La2Pt4SnSi3 (space group P-4m2), neutral La-on-Pt antisite (site 1 of 3), 30-atom cell
functional: rVV10
average DOS within approximately ±0.4 eV of the Fermi level: 0.474 states/eV per atom

Fe7Ni2, (0001) film, ≈7-Å-thick layer, film plane {111} in the underlying cubic frame, outermost Fe exchanged for Co
functional: optPBE-vdW
work function: 4.5 eV

In4BSb5 (space group Cm), neutral O interstitial, 30-atom cell
functional: r²SCAN
maximum change in position of a host atom: 0.952 angstrom

monoclinic AuPd5 (space group C2/m), (100)-oriented surface, 4.5 Å thick film
functional: AM05
work function: 5.3 eV

tetragonal Ce2InPd2 (space group P4/mbm)
functional: MACE-MPA-0 (machine-learned potential)
atomic volume: 24 A^3/atom

rhombohedral AgAl4Co2 (space group R-3m)
functional: GGA-PBEsol
average DOS within approximately ±0.4 eV of the Fermi level: 0.591 states/eV per atom
spin polarisation near the Fermi level: -19.06 %
maximum atom-resolved spin moment: 0.572 Bohr magnetons

cubic CuSn2 (space group Fm-3m), (111)-oriented surface, 7.4 Å thick film
functional: GGA-PBEsol
work function: 4.1 eV

Zr2B (space group R3m), (11-20) surface, 9.5 Å film
functional: GGA-PBEsol
remark: doubtful: the cells may differ in a second way, such as a distortion that only some of them made, so their differences needn't come from the stated change
average DOS within approximately ±0.2 eV of the Fermi level: 0.987 states/eV per atom

Pb2SnS2Se (space group Pm), neutral Pb vacancy (site 3 of 4), 24-atom cell, from the pure elements
functional: r2SCAN+rVV10
defect formation energy: 1.8 eV

KP2BiS6 (space group P21), neutral P vacancy (site 2 of 2), 40-atom cell
functional: GGA-PBEsol
net magnetic moment of the simulation cell (spin only): 1 Bohr magnetons
maximum atom-resolved spin moment: 0.400 Bohr magnetons

monoclinic AgAlCdTe3 (space group Cm), (010)-oriented surface, 8.9 Å thick film
functional: r²SCAN
ionization energy: 5.5 eV

rhombohedral InN7Sc5Y (space group R3m), neutral nitrogen-site vacancy (V_N) (site 2 of 7), 42 atoms per supercell
functional: HLE17
calculated maximum gap around the Fermi energy: 0.654 eV
calculated HOMO-LUMO energy gap ΔEHL: 0.000 eV